First-principles data

- In3IrMg4 (space group P4/mmm): r²SCAN NN Mg–Ir separation 2.67 Å, NN Mg–In separation 3.15 Å
- Zr3Ti2Bi3 (space group P63/mcm): r²SCAN closest Ti–Ti contact distance 2.85 Å, NN Zr–Bi separation 2.94 Å